Simulation summary

Ag substituting for Cu (site 1 of 4) in Ni3Cu4 (R3m) (25% Ag) was studied in PBEsol+DMFT, where its largest persistent d-electron local moment in the paramagnet equals 0.340 μB and its largest instantaneous d-shell magnetic moment equals 1.021 μB.
Within PBEsol+DMFT, orthorhombic K2NaFeO3 (Cmme) is found to have a largest persistent d-electron local moment in the paramagnet of 4.632 μB and a largest instantaneous d-shell magnetic moment of 4.666 μB.
Au substituting for Cu (site 1 of 2) in Cu3Nb2O8 (P-1) (1 in 6) was studied in PBEsol+DMFT (remark: not the ground state), where its largest persistent d-electron local moment in the paramagnet equals 0.929 μB and its largest instantaneous d-shell magnetic moment equals 0.981 μB.
Within PBEsol+DMFT, hexagonal CsVI3 (P6_3/mmc) (remark: not the ground state) is found to have a largest persistent d-electron local moment in the paramagnet of 3.004 μB and a largest instantaneous d-shell magnetic moment of 3.090 μB.
Within PBEsol+DMFT, a slab cut parallel to the (10-10) plane of CrPdP (about 11 Å thick, with molybdenum in place of the outermost chromium) is found to have a largest persistent d-electron local moment in the paramagnet of 3.350 μB and a largest instantaneous d-shell magnetic moment of 3.610 μB.
A neutral Rh vacancy (V(Rh)) in trigonal CaRh2O6 (P-31m) (27-site supercell) was studied in PBEsol+DMFT, where its largest persistent d-electron local moment in the paramagnet equals 0.631 μB and its largest instantaneous d-shell magnetic moment equals 1.631 μB.
the tetragonal MgSc3Fe2(101) surface (P4/mmm) (11.9 Å slab) was studied in PBEsol+DMFT, where its largest persistent d-electron local moment in the paramagnet equals 2.418 μB and its largest instantaneous d-shell magnetic moment equals 2.636 μB.
Fe at the Ni position (Fe(Ni)) (site 2 of 3) in trigonal Co3Pd2Ni3 (P3m1) (16.7% Fe substitution) was studied in PBEsol+DMFT, where its largest persistent d-electron local moment in the paramagnet equals 2.206 μB and its largest instantaneous d-shell magnetic moment equals 2.589 μB.
Mo at the Al position (Mo(Al)) in B8 aluminum phosphide (1 in every 24 substituted) was studied in PBEsol+DMFT, where its largest persistent d-electron local moment in the paramagnet equals 1.871 μB and its largest instantaneous d-shell magnetic moment equals 2.410 μB.
Within PBEsol+DMFT, rhombohedral LiFeTi2O6 (R3) (remark: not the ground state) is found to have a largest persistent d-electron local moment in the paramagnet of 4.660 μB and a largest instantaneous d-shell magnetic moment of 4.695 μB.
Within PBEsol+DMFT, a slab cut parallel to the (10-10) plane of HfRhAs (approximately 11 Å thick, indexed in the unit cell of the ordered structure) is found to have a largest persistent d-electron local moment in the paramagnet of 0.094 μB, a largest instantaneous d-shell magnetic moment of 1.222 μB and a QP mass enhancement of 1.069.
Within PBEsol+DMFT, the (110) surface of CoCu8 (I4/mmm) (10.6 Å film) is found to have a largest persistent d-electron local moment in the paramagnet of 1.125 μB, a largest instantaneous d-shell magnetic moment of 1.630 μB and a QP mass enhancement of 2.550.